Formula & Space group & Functional & Remark & Enthalpy of mixing ΔH$_{mix}$ from the R-3c end members Pt$_3$B$_2$ and Pd$_3$B$_2$ [meV/atom] \\
\hline
Pd$_2$PtB$_2$ & C2, No. 5 & BLYP & doubtful: it includes the strain energy of another functional's geometry & -32.10 \\